Computed values

Task: estimate the r2SCAN+rVV10//PBE0-D3(BJ) result for the gas-phase reaction SiH3F → SiH2F + H (remark: not checked against measurements).
Answer: reaction enthalpy at 298 K 374.0 kJ/mol

Task: estimate the r2SCAN-D4//PBE0-D3(BJ) result for the gas-phase reaction Al(acac)(CH3)2 → Al(acac)(CH3) + CH3 (acac: acetylacetonate) (remark: not checked against measurements).
Answer: reaction enthalpy at 298 K 307.9 kJ/mol

Task: estimate the r2SCAN-D4//PBE0-D3(BJ) result for the gas-phase reaction BH2(NEt2) → BH + HNEt2 (remark: not checked against measurements; the program warned about an electronic state).
Answer: reaction enthalpy at 298 K 524.6 kJ/mol

Task: estimate the ωB97M(2)//PBE0-D3(BJ) result for the gas-phase reaction RhHBr2 → RhBr + HBr (remark: not checked against measurements; a ground state's spin is unsure; spin-orbit coupling is treated only roughly).
Answer: reaction enthalpy at 298 K 135.2 kJ/mol

Task: estimate the PBE0-D3(BJ) result for the gas-phase reaction SiMe3(NHiPr) → SiMe3(NH2) + propene (remark: not checked against measurements).
Answer: reaction enthalpy at 298 K 76.6 kJ/mol and reaction entropy at 298 K and 1 bar 177 J/(mol K)

Q: What does ωB97M(2)//PBE0-D3(BJ) give for the gas-phase reaction Rh(acac)(C2H4)2 + NH3 → Rh(NH2)(C2H4)2 + Hacac (acac: acetylacetonato) (remark: not checked against measurements)?
A: The reaction enthalpy at 298 K is 180.8 kJ/mol.

Task: estimate the CCSD(T)//ωB97X-D3(BJ) result for the gas-phase ligand exchange ZnCl2 + Zn(C2H5)2 → Zn(C2H5)Cl + Zn(C2H5)Cl (remark: not checked against measurements).
Answer: reaction enthalpy at 298 K -36.0 kJ/mol

Task: estimate the r2SCAN-D4//PBE0-D3(BJ) result for the gas-phase reaction CH3CH2CCH → CH3CHCCH + H (remark: not checked against measurements).
Answer: reaction enthalpy at 298 K 335.5 kJ/mol